{"compound": "half-Heusler ErNiSb", "method": "r2SCAN+rVV10", "B0 [GPa]": 107}
{"compound": "Zn3WO6", "space_group": "I-42m", "method": "r2SCAN+rVV10", "B0 [GPa]": 145}
{"compound": "Mo2CoGa3", "space_group": "P4132", "method": "r2SCAN", "B0 [GPa]": 199}
{"compound": "GaRhTeO6", "space_group": "P42nm", "method": "r2SCAN", "B0 [GPa]": 224}
{"compound": "Zn2Ti3Ta2O13", "space_group": "P-1", "method": "r2SCAN", "B0 [GPa]": 175}
{"compound": "cubic inverse perovskite Ca3SiO", "method": "r2SCAN", "B0 [GPa]": 66}
{"compound": "CuSc15O16(SeO3)8", "space_group": "P1", "method": "r2SCAN", "B0 [GPa]": 93}
{"compound": "YMo3O6", "space_group": "P-1", "method": "r2SCAN", "B0 [GPa]": 169}
{"compound": "Fe3Rh", "space_group": "P4/nmm", "method": "r2SCAN", "B0 [GPa]": 190}
{"compound": "KV2Mo2O8(AsO4)", "space_group": "P1", "method": "r2SCAN+rVV10", "B0 [GPa]": 33}
{"compound": "YBiMg2O6", "space_group": "R3", "method": "r2SCAN", "B0 [GPa]": 132}
{"compound": "Sr4AgInTe2O12", "space_group": "P-1", "method": "r2SCAN", "B0 [GPa]": 126}